Calculations on an antimony substitutional on cadmium in Cd₂BaK₂Te₄ (P-1) (1 in every 6 substituted) with DFT (PBEsol) yield a substitution energy of 1.76 eV. Calculations on a molybdenum substitutional on iron (site 1 of 3) in Co₅Fe₃ (P4mm) (1 in every 12 substituted) with MACE-MPA-0 (machine-learned potential) yield a substitution energy of 0.97 eV. Calculations on a sodium substitutional on titanium in cubic Laves phase Cr₂Ti (1 in every 8 substituted) with PET-OMAD-S (machine-learned potential) yield a substitution energy of 4.14 eV. Calculations on magnesium at a substitutional site (14-fold site) in delta-chromium metal (1 in every 32 substituted) with r2SCAN-L (remark: doubtful: it includes the strain energy of another functional's geometry) yield a substitution energy of 2.29 eV. Calculations on a cadmium substitutional on copper in CuCaAs (P31m) (1 in every 9 substituted) with DFT-LDA (remark: doubtful: it includes the strain energy of another functional's geometry) yield a substitution energy of 0.63 eV. With HSE06 hybrid DFT, we obtain for Sn substituting for Bi in Ca2BiSbO6 (R3) (1 in 4) (remark: doubtful: it includes the strain energy of another functional's geometry) a substitution energy of 0.20 eV. Calculations on I substituting for Te (site 2 of 3) in Hg3Zn2Te5 (F222) (1 in 15) with DFT (PBEsol) yield a substitution energy of 0.28 eV. With r2SCAN+D3(BJ)-ATM+SOC, we obtain for a platinum substitutional on molybdenum in Cr3Si-type SnMo₃ (1 in every 24 substituted) a substitution energy of 0.74 eV.